Y5Ge3N (P63/mcm), (10-12) surface by r2SCAN+rVV10 => electron work function 2.85 eV
HgC2S2O6F6 (R-3), (0001) surface by r2SCAN+rVV10 => EA (semi-local DFT) 3.72 eV, ionization potential (semilocal DFT) 7.70 eV
MgCoNi (Imma) by r2SCAN => density ρ 5.96 g/cm3, E_hull (compound itself excluded from the hull) 31 meV atom⁻¹, cohesive energy 3.76 eV/atom, N(EF) 0.52 per eV per atom
Ta₄GaC₃ (P6₃/mmc), (101̄1) face by r2SCAN => specific surface energy 2.42 J m⁻²
Ti3N2 (R-3c), (01-12) surface by r2SCAN => r2SCAN E_ads(H₂O, molecular) -0.99 eV
HoTaN₂ (P6₃/mmc) by r2SCAN => bulk modulus B 269 GPa
Rb5As2Br2 (C2/m) by r2SCAN+rVV10 => density ρ 3.59 g/cm3, E_hull (compound itself excluded from the hull) 55 meV atom⁻¹, cohesive energy 2.59 eV/atom, N(EF) 0.22 per eV per atom
Lu3Co2Ga3 (Cmcm) by r2SCAN+rVV10 => degree of elongation of the equilibrium particle shape 1.09, flatness of the Wulff construction 1.17, area fraction of the dominant facet family in the Wulff shape 21 %, weighted surface energy of the Wulff shape 1.64 J m⁻², 5 nm particle formation energy -0.278 eV/atom, Wadell sphericity of the Wulff polyhedron 0.94